Calculated properties

- HfTa₆Nb₂ (P-3m1): DFT (r2SCAN) ρ 14.49 g/cm3, average nearest-neighbor distance 2.841 Å, unit-cell parameter a 4.696 Å, c-axis length 8.702 Å, Hf-site bond length averaged over the 8 nearest neighbours 2.925 Å
- chromium disulfide (Fd-3m): rev-vdW-DF2 ρ 3.726 g/cm3, average nearest-neighbor distance 2.339 Å, unit-cell parameter a 9.390 Å, d_min(Cr–any atom) 2.339 Å
- In (R-3m): DFT (r2SCAN) ρ 7.236 g/cm3, average nearest-neighbor distance 3.322 Å, unit-cell parameter a 3.353 Å, c-axis length 24.35 Å, In-site bond length averaged over the 12 nearest neighbours 3.340 Å; vs experiment: In (A6, I4/mmm): density = 7.31 g/cm³ (298 K)
- Si₂CGe (C2/m): DFT (r2SCAN) (remark: doubtful: a label or description may not fit the structure that was computed) ρ 3.589 g/cm3, average nearest-neighbor distance 2.101 Å
- PdCu3Au3In5 (P3m1): DFT (r2SCAN) ρ 10.28 g/cm3, average nearest-neighbor distance 2.704 Å, unit-cell parameter a 5.442 Å, c-axis length 9.206 Å, Cu-site bond length averaged over the 10 nearest neighbours 2.702 Å
- CsAu₂PO₄ (I-42m): DFT (r2SCAN) ρ 8.084 g/cm3, average nearest-neighbor distance 1.953 Å, unit-cell parameter a 5.862 Å, c-axis length 7.433 Å, Cs-site bond length averaged over the 18 nearest neighbours 3.312 Å
- Ta₂TiSi₂C₅ (P3m1), P3m1 configuration, 30% heteroatomic pairs: DFT (r2SCAN) ρ 7.033 g/cm3, average nearest-neighbor distance 1.974 Å, unit-cell parameter a 3.236 Å, c-axis length 27.39 Å
- Y₂BiO₂ (I4/mmm): DFT (PBEsol) ρ 7.084 g/cm3, average nearest-neighbor distance 2.471 Å, unit-cell parameter a 3.836 Å, c-axis length 13.34 Å, Y-site bond length averaged over the 4 nearest neighbours 2.209 Å; vs experiment: a = 3.872, c = 13.233 Å (ThCr2Si2 type, polycrystal, nominal O content x = 1.2, reductive, powder XRD Rietveld)
- La₂Y₄Li₅Cu (I4/mmm): DFT (r2SCAN) ρ 3.902 g/cm3, average nearest-neighbor distance 3.194 Å, unit-cell parameter a 5.152 Å, c-axis length 23.46 Å, Cu-site bond length averaged over the 8 nearest neighbours 3.099 Å
- AgCd2AlSe4 (Amm2): DFT (r2SCAN) ρ 5.172 g/cm3, average nearest-neighbor distance 2.484 Å
- CaNaAuGeS₄ (C2): DFT (PBEsol) ρ 4.171 g/cm3, average nearest-neighbor distance 2.383 Å, unit-cell parameter a 9.319 Å, unit cell dimension b 6.994 Å, c-axis length 6.930 Å, cell angle beta (conventional cell) 125.7 °
- In3AlP2Sb2 (Amm2): DFT (r2SCAN) ρ 4.891 g/cm3, average nearest-neighbor distance 2.572 Å
- SrCaNI (R3m): hybrid DFT (HSE06) ρ 4.485 g/cm3, average nearest-neighbor distance 2.753 Å, unit-cell parameter a 3.900 Å, c-axis length 22.65 Å, d_min(Ca–any atom) 2.541 Å
- TiZr₂SSe₅ (P3m1): r2SCAN+rVV10 ρ 5.038 g/cm3, average nearest-neighbor distance 2.621 Å, unit-cell parameter a 3.700 Å, c-axis length 18.27 Å, Zr-site bond length averaged over the 6 nearest neighbours 2.649 Å
- ZrRu₃Ge₂Si₂ (Pm): DFT (PBEsol) ρ 8.474 g/cm3, average nearest-neighbor distance 2.470 Å, unit-cell parameter a 4.771 Å, unit cell dimension b 4.168 Å, c-axis length 5.929 Å, cell angle beta (conventional cell) 97.91 °
- CoNi₅S₈ (F-43m), +2.4% uniaxial strain parallel to [110]: DFT (r2SCAN) ρ 4.897 g/cm3, average nearest-neighbor distance 2.181 Å, minimum first-shell coordination distance d_min of S 2.128 Å, first-shell S bond distance (max.) 2.294 Å, average strain perpendicular to the loading direction -0.724 %
- Ag₂SiSe₂S (Cmc2₁): DFT (r2SCAN) ρ 5.155 g/cm3, average nearest-neighbor distance 2.333 Å, unit-cell parameter a 12.06 Å, unit cell dimension b 7.236 Å, c-axis length 6.406 Å, Ag-site bond length averaged over the 4 nearest neighbours 2.656 Å
- CsRbNa₄As₂ (Pmm2): DFT (PBEsol) ρ 2.955 g/cm3, average nearest-neighbor distance 3.179 Å, unit-cell parameter a 5.074 Å, unit cell dimension b 6.872 Å, c-axis length 7.417 Å, Na-site bond length averaged over the 6 nearest neighbours 3.027 Å
- Ge₂HCl₅ (P2₁/c): HSE06+D3 ρ 2.282 g/cm3, average nearest-neighbor distance 1.978 Å, unit-cell parameter a 7.545 Å, unit cell dimension b 12.84 Å, c-axis length 10.17 Å, cell angle beta (conventional cell) 107.2 °
- PtGe2SSe2 (P3m1): DFT (PBEsol) ρ 7.722 g/cm3, average nearest-neighbor distance 2.602 Å, unit-cell parameter a 3.817 Å, c-axis length 18.07 Å, Pt-site bond length averaged over the 6 nearest neighbours 2.566 Å
- MoRh (Amm2): DFT (PBEsol) ρ 11.44 g/cm3, average nearest-neighbor distance 2.626 Å, unit-cell parameter a 2.735 Å, unit cell dimension b 13.39 Å, c-axis length 4.731 Å, mean first-shell distance at the Mo site 2.710 Å
- Y₂Au₅P₂ (P4/mmm): DFT (r2SCAN) ρ 11.74 g/cm3, average nearest-neighbor distance 2.688 Å, unit-cell parameter a 4.113 Å, c-axis length 10.24 Å, mean first-shell distance at the Au site 2.988 Å
- Ru₆Rh₆CuNi₃ (Fmm2): DFT (r2SCAN) ρ 11.72 g/cm3, average nearest-neighbor distance 2.577 Å, unit-cell parameter a 8.472 Å, unit cell dimension b 10.57 Å, c-axis length 9.261 Å, Rh-site bond length averaged over the 12 nearest neighbours 2.641 Å
- Cd3Mg2Se4Te (Imm2): DFT (r2SCAN) ρ 4.760 g/cm3, average nearest-neighbor distance 2.628 Å, unit-cell parameter a 4.350 Å, unit cell dimension b 21.76 Å, c-axis length 6.113 Å, Mg-site bond length averaged over the 4 nearest neighbours 2.592 Å